DFT results

Crystal	Symmetry	Case	Theory	Result	expt.
InLu3N4	C2/m	ordered C2/m structure with 46% unlike-atom pairs	PET-MAD-S 1.6 (machine-learned potential)	volume per atom 13.0 Å^3/atom	-
GaAlN2	P3m1	P3m1 order with 50% unlike pairs	SCAN	calculated electronic band gap 3.25 eV	-
ordered Sr0.5Ca0.5TiO3	I-42m	+4.5% [100]/[001] shear strain	r2SCAN+D3(BJ)	electron effective mass m* 0.88 m_0	-
ordered Ga0.75Al0.25As0.75Sb0.25	P3m1	under biaxial strain of -1.2% in the (10-10) plane	PET-OMat-S (machine-learned potential)	volume per atom 25.0 Å^3/atom	-
Cu2NiCo2	Imm2	under biaxial strain of +0.5% in the (010) plane	GGA-PBEsol	density of states within about 0.2 eV of the Fermi energy 1.083 states/eV per atom; spin polarisation near the Fermi level -69.09 %; highest spin magnetic moment among all atomic sites 1.624 μB; strain energy 0.351 meV/atom; half-trace of the in-plane stress tensor (compression negative) 1.113 GPa	-
NbZrCN	P4/mmm	ordered P4/mmm structure with 33% unlike-atom pairs	GGA-PBE	density of states within about 0.4 eV of the Fermi energy 0.382 states/eV per atom; ΔE relative to the P4mm ordered structure (17% unlike pairs) -11.16 meV/atom	-
GaIn5Sb6	Cm	-	GGA-PBE	volume per atom 35.4 Å^3/atom	-
face-centered cubic Co	-	-	WC	total magnetic moment per atom 1.65 μB/atom	saturation moment per atom = 1.75 μB (fcc, 0 K)